| Crystal | Symmetry | System | Theory | Remark | Result |
|---|---|---|---|---|---|
| threefold-coordinated Si atom (O_3≡Si•) near the interface of SiO₂ on Si(001) (model 3) | - | 3.6 Å into the amorphous SiO2 from interface 2, total charge 0, reaction: Si• + NH3 → Si-NH2 + H | r2SCAN + harmonic transition-state theory | one path at one site in one model; the bonds that change differ from those named; the products have a lower arrangement; only H's modes are counted; no tunnelling; not checked against measurements | kinetic isotope effect on the reverse rate, hydrogen over deuterium (at 125 °C) 1.3; kinetic isotope effect on the reverse rate, hydrogen over deuterium (at 400 °C) 1.4 |
| gas-phase dissociative electron attachment e⁻ + WO2(OMe) → WO(OMe)⁻ + O | - | - | B2GP-PLYP-D3(BJ)//ωB97X-D3(BJ) | not checked against measurements; a ground state's spin is unsure | thermochemical threshold energy at 0 K 6.04 eV |
| a free-standing (001) film of 8 cation layers cut from monoclinic (P21/c) ZrO2 | - | in-plane lattice relaxed, with areas as cut, bare | r2SCAN+rVV10 | not checked against measurements | lower principal in-plane strain from the bulk's lattice (positive if tensile) -3.53 %; higher principal in-plane strain from the bulk's lattice (positive if tensile) 1.42 %; energy gained by relaxing the in-plane lattice 32.9 meV per cation |
| polar orthorhombic (Pca21) Hf0.5Zr0.5O2 with Sr on 3.12% of the cation sites and compensating vacancies on 1.56% of the O sites | - | (111) film at +2% biaxial strain, one quasi-random Zr16Hf15SrO63 cell | LDA | not checked against measurements | calculated band gap (counting any defect levels) 3.55 eV |
| amorphous Al2O3 with 7.2 OH per nm² | - | reaction Mo(cht)(CO)3 → Mo(cht)(CO)2* + CO (Mo(cht)(CO)3 = tricarbonyl(cycloheptatriene)molybdenum) at a full inhibitor layer of acetic acid (bound by AcOH + OH* → C2H3O2* + H2O; 5.4 per nm²), less one molecule per cell,, 1.11 nm² cell, gas at 10 Pa | transition-state theory on r2SCAN+rVV10 | not checked against measurements; a spectator ligand has slipped on or left its metal; one patch of a glass that a learned potential made; the reference layer relaxed to a lower form; the slab has a lower form; with estimated vibrations | log10 of the prefactor of the reaction from the adsorbed state in s⁻¹ (250 °C) 11.8; log10 of the rate constant of the reaction from the adsorbed state in s⁻¹ (250 °C) -13.0 |
| aqueous cleavage of the Si-Si bond of Si(OH)-Si at a corner of a ten-atom cage cut from silicon and capped with H, as on a (111) face (a cluster model of silicon) by water | - | microsolvated by 3 additional waters, in pure water, associative channel | ωB97M-V/C-PCM//B3LYP-D4 | this method missed its lab check; in ωB97M-V/SMD it lies below a neighboring minimum, so is no barrier from that side | Gibbs energy of the third transition state relative to the separated reactants (2 H transfers, 25 °C) 110.4 kJ/mol |
| HF(ads) on Ru(0001) | - | - | rev-vdW-DF2 | this method missed its lab check on binding energies | harmonic free energy of adsorption at 10 Pa (200 °C) 0.72 eV; harmonic free energy of adsorption at 10 Pa (300 °C) 0.90 eV; harmonic free energy of adsorption at 10 Pa (400 °C) 1.09 eV |
| Si0.5Ge0.5(100)-(2×1), with one H on each dimer atom | - | etch step (*Ge)2SiF2 + HF(g) + H2O(g) → (*Ge)SiF3 + *GeH + H2O(g) (HF breaking the Si-Ge back bond, with H2O as the proton's relay; once the site has reacted with 1 HF), at a site where one Si atom starts bonded to F at 1.60, F at 1.60, Ge at 2.37, Ge at 2.37 Å, 1.22 nm² cell | RPBE//r2SCAN+rVV10 | r2SCAN+rVV10 missed its lab check on barriers; a higher saddle may lie on the way; one random arrangement of the alloy; the saddle covers only a later part of the step | activation barrier (from the adsorbed state) 1.19 eV; transition-state energy (relative to the separated reactants) 1.08 eV |
| bare (110) face of RuAl | - | surface Ru atom (bonded to 6 Al and 4 Ru, and to Cl and Mo of the adsorbate; 0.2 Å above the adsorbate-free surface's top heavy atom) beside reacted MoOCl4 (split into Cl3MoO (on Al and Ru) and Cl (on Al and Ru)), θ = 1.00 nm⁻² | RPBE ΔSCF on r2SCAN+rVV10 geometries | its lab check passed, but had no case like this; its calibration, in a metal, may not carry over; other products may be lower | core-level Ru 3d5/2 binding energy (from the Fermi level, calibrated to one measured line) 278.93 eV |
| uncovered (110) face of molybdenum | - | surface Mo atom (bonded to 10 Mo, and to Al of the adsorbate; level with the adsorbate-free surface's top heavy atom; one of 3 alike) beside the adsorbed product of the step AlMe* → Al* + Me* (earlier: AlMe3 monomer dissociates at its bond to Me, then the fragment gives Me to the face), θ = 0.89 nm⁻² | r2SCAN+rVV10 | the product may have lower forms | shortest bond length Mo-Mo 2.61 Å; longest bond length Mo-Mo 3.28 Å; bond length Mo-Al (to the adsorbate) 2.56 Å |
| cyclo[CH2CH2CH2CHCH] adsorbed on Al/Sc-terminated Al3Sc(111) | - | - | detailed balance with unit sticking on rev-vdW-DF2 | this method missed its lab check on binding energies | log10 of the desorption rate constant in s⁻¹ (200 °C) 9.1; log10 of the desorption rate constant in s⁻¹ (300 °C) 10.6; log10 of the desorption rate constant in s⁻¹ (400 °C) 11.6 |
| gas-phase reaction HfCp2(OEt)2 → HfCp2(OEt) + OEt | - | - | ωB97M(2)//PBE0-D3(BJ) | not checked against measurements | bond dissociation enthalpy at 298 K 425.1 kJ/mol |
| N occupying the oxygen site in underdense a-InGaZnO₄ (ρ = 5.24 g cm⁻³) | - | oxygen position formerly bound to gallium (1.91 Å), zinc (1.95 Å) and indium (2.17 Å) | HISS | a learned potential made the glass; not checked against measurements, and a related check on crystals missed; one site in one model | reaction energy of filling the O vacancy (negative if favourable) (from ½N2, charge 0 when empty and -1 when filled, Fermi level at the conduction band minimum) -1.00 eV; reaction energy of filling the O vacancy (negative if favourable) (from ½N2, charge +2 when empty and -1 when filled, Fermi level at the conduction band minimum) -2.56 eV |
| equilibrium in water between reactants [SiO(OH)₃]⁻ + C₂H₄O₃ and products [Si(C₂H₂O₃)(OH)₃]⁻ + H₂O | - | ligand, in any protonation state: glycolate | ωB97M-V/SMD//B3LYP-D4 with 12 explicit outer waters | not checked against measurements, and ωB97M-V/SMD's mean absolute error on binding constants is 1.8 log units | log10 of the equilibrium constant at 25 °C 4.7; standard Gibbs energy of reaction at 25 °C -26.8 kJ/mol |
| SiIN(CH₃)₂* → SiN(CH₃)₂* + I* on the Si-terminated tetragonal MoSi₂(112) surface | - | - | harmonic transition-state theory on r2SCAN+rVV10//rev-vdW-DF2 | the same calculation in rev-vdW-DF2 missed its lab check on barriers | log10 of the forward rate constant in s⁻¹ (200 °C) 10.3; log10 of the forward rate constant in s⁻¹ (300 °C) 10.6; log10 of the forward rate constant in s⁻¹ (400 °C) 10.9; log10 of the backward rate constant in s⁻¹ (300 °C, per site at unit coverages) 10.1 |
| reaction Co(CO)3(NO)(g) + 3 H2O(g) → Co(s) + 3 CO2(g) + 3 H2(g) + NO(g) | - | - | ωB97M(2) with measured sublimation enthalpies | the same calculation in ωB97M-V missed its lab check | reaction enthalpy at 298 K 2.94 eV |
| gaseous dimethylzinc (ZnMe2) | - | C atom (bonded to 3 H and Zn; one of 2 alike), one molecule in free space | RPBE ΔSCF on r2SCAN+rVV10 geometries | its lab check passed, but lacked some of these elements | core-level C 1s binding energy (from the vacuum level, calibrated to one measured line) 289.55 eV; core-level C 1s binding-energy shift (relative to C bonded to 4 H in gaseous CH4) -1.29 eV |
| Pca2₁ ZrO₂ with 6.25% In on cation sites, compensated by vacancies on 1.56% of O sites | - | (001) epitaxial film, 0% biaxial strain, alloy modeled by one Zr₃₀In₂O₆₃ SQS | r²SCAN | not checked against measurements | mean static permittivity (at fixed strain) 25.4; static permittivity normal to the film (at fixed strain) 28.1; mean optical permittivity 4.98; static permittivity along the long axis a (at fixed strain) 21.3; static permittivity along b (at fixed strain) 26.8; static permittivity along the polar axis c (at fixed strain) 28.1 |
| 180° domain wall on (101̄0) in R3c LiNbO₃ | - | the X wall | r²SCAN | not checked against measurements | wall energy 197.7 mJ/m²; barrier for the whole wall to move one step 21.8 mJ/m²; change in polarization across the wall 166.5 μC/cm² |
| model 2 of the a-HfO₂/a-SiO₂ interface with a nearby oxygen vacancy | - | 1.2 Å into the amorphous SiO2 from interface 1, total charge 0, reaction: Si-Si + a free H atom → Si• + H-Si, or a bridge of H | HISS | one path at one site in one model; not checked against measurements | forward barrier 0.12 eV; reverse barrier 0.67 eV; reaction energy (final less initial state) -0.56 eV |
| gas-phase reaction SiH3OCH(CH3)2 → SiHOCH(CH3)2 + H2 | - | - | ωB97M-V//PBE0-D3(BJ) | not checked against measurements | reaction enthalpy at 298 K 172.1 kJ/mol |
| gaseous PH(NMe2) | - | name: (dimethylamido)hydridophosphorus | ωB97X-D3(BJ) | - | P-H distance (center to ligand) 1.419 Å; P-N distance 1.688 Å; H-P-N angle 96 degrees |
| amorphous SiO₂ with 4.1 OH/nm² | - | reaction O-H* + SiMe3(NEt2) → O-SiMe3* + HNEt2 (SiMe3(NEt2) = (diethylamino)trimethylsilane), simulation cell cross-section 1.45 nm² | ωB97M-V//r2SCAN+rVV10 with a CCSD(T) cluster correction | not checked against measurements; one patch of a glass that a learned potential made; the reference surface relaxed to a lower form; the slab has a lower form | reaction energy (from the separated reactants to the adsorbed products) -1.61 eV; reaction energy (from the separated reactants to the separated products) -1.00 eV; desorption energy of the gaseous product 0.61 eV |
| monoclinic P21/c HfO₂ with 6.25% cation-site In doping and 1.56% of O sites vacant for charge compensation | - | fully relaxed Hf₃₀In₂O₆₃ supercell, one special quasi-random structure | GGA-PBEsol | not checked against measurements | mean optical permittivity 4.92 |
| reactant complex of the gas-phase ligand exchange Cu(P(CH3)3)(acac) + AlH3 → CuH(P(CH3)3) + AlH2(acac) | - | singlet; acac: acetylacetonate | r2SCAN-D4//ωB97X-D3(BJ) | not checked against measurements | enthalpy at 298 K relative to the separated reactants -145.8 kJ/mol |
| LuRu2Si2 | I4/mmm | r2SCAN structure | HSE06 | - | product ρλ of resistivity and mean free path (constant mean free path, along a) 16.4 ×10⁻¹⁶ Ω m²; product ρλ of resistivity and mean free path (constant mean free path, along c) 10.2 ×10⁻¹⁶ Ω m²; product ρλ of resistivity and mean free path (constant mean free path, from the conductivity's mean over directions) 13.6 ×10⁻¹⁶ Ω m² |
| amorphous gallium-zinc oxide (5:1 Ga:Zn) | - | O atom (bonded to 2 Ga and 1 Zn; 2.30 Å from the defect) at interstitial H (charge -1; as a hydroxyl; nearest metals Zn at 2.4 Å, Ga at 2.4 Å, Ga at 2.9 Å, Ga at 3.1 Å and Ga at 3.6 Å) | r²SCAN | such values missed their lab check; a learned potential made the glass; metals trap two of the electrons, and in HSE06 such forms are almost never as stable as charge +1; includes a lasting rearrangement of the glass | quadrupole coupling C_Q of ¹⁷O 4.10 MHz; field-gradient asymmetry η 0.53 |
| TiN(111) with θ(O) = 1 at the next N sites and θ(H) = 1/3 on top of the O | - | reaction OH* + Hacac → acac* + H2O (Hacac = acetylacetone (enol)), simulation cell cross-section 0.93 nm² | RPBE//r2SCAN+rVV10 | r2SCAN+rVV10 missed its lab check on barriers; a higher saddle may lie on the way | activation barrier (from the adsorbed state) 3.14 eV; transition-state energy (relative to the separated reactants) 3.18 eV |
| cubic BAs | F-43m | As on B's site, charge 0, atom: As with 3 B at 2.05 Å and 1 As at 2.40 Å, bonded to the defect's own As | r2SCAN ΔSCF | such values missed their lab check; less sure, as charge may have moved towards the hole | core-level As 3d binding-energy shift (relative to the perfect crystal) -0.02 eV; final-state (screening) part of the As 3d shift (relative to the perfect crystal) -0.42 eV |
| h-BN-like bulk GaN (layers kept flat) with 2.08% cation-site Be and 2.08% anion-site O substitution | - | fully relaxed Ga₄₇BeN₄₇O supercell, one special quasi-random structure | r²SCAN | not checked against measurements | lattice constant a 3.289 Å; lattice constant c 4.774 Å |
| Ti lattice-matched in-plane to an Ta(110) substrate | - | film thickness 1 ML | r2SCAN+rVV10 | - | work function 4.00 eV; shortest distance from the first layer to substrate Ta 2.75 Å; Bader charge per atom of the first layer 0.39 e; magnitude of the top layer's Hirshfeld spin moment per atom 1.63 μB; top layer's d-band centre relative to the Fermi level 1.44 eV |
| GaN | #186 | Si_Ga at the (101̄0) IDB* inversion domain boundary, charge state +1 | r²SCAN | - | Bader charge of Si (on the site nearest the fault plane) 3.14 e; distance from Si to its nearest atom (on the site nearest the fault plane) 1.775 Å; Bader charge of Si (far from the fault) 3.14 e; distance from Si to its nearest atom (far from the fault) 1.778 Å |